gaseous MoO2(NMe2)2, name: bis(dimethylamido)dioxomolybdenum by ωB97M-V without VV10//ωB97X-D3(BJ) (remark: not checked against measurements) → static isotropic electronic polarizability α<sub>iso</sub> 17.6 Å^3
gaseous MoF4, name: molybdenum tetrafluoride by ωB97M-V without VV10//ωB97X-D3(BJ) (remark: not checked against measurements) → static isotropic electronic polarizability α<sub>iso</sub> 5.59 Å^3
gaseous IrOF3, name: trifluorooxoiridium by ωB97M-V without VV10//ωB97X-D3(BJ) (remark: not checked against measurements) → static isotropic electronic polarizability α<sub>iso</sub> 6.31 Å^3
gaseous SnCl2(NMe2)2, name: dichlorobis(dimethylamido)tin by ωB97M-V without VV10//ωB97X-D3(BJ) (remark: not checked against measurements) → static isotropic electronic polarizability α<sub>iso</sub> 19.9 Å^3
gaseous Sn(vinyl)3, name: trivinyltin by ωB97M-V without VV10//ωB97X-D3(BJ) (remark: not checked against measurements) → static isotropic electronic polarizability α<sub>iso</sub> 18.0 Å^3
gaseous InF3, name: indium trifluoride by ωB97M-V without VV10//ωB97X-D3(BJ) (remark: not checked against measurements) → static isotropic electronic polarizability α<sub>iso</sub> 4.49 Å^3
gaseous In(OH)2, name: dihydroxoindium by ωB97M-V without VV10//ωB97X-D3(BJ) (remark: not checked against measurements) → static isotropic electronic polarizability α<sub>iso</sub> 7.88 Å^3
gaseous GeH2MeCl, name: chloro(methyl)germane by ωB97M-V without VV10//ωB97X-D3(BJ) (remark: not checked against measurements) → static isotropic electronic polarizability α<sub>iso</sub> 8.79 Å^3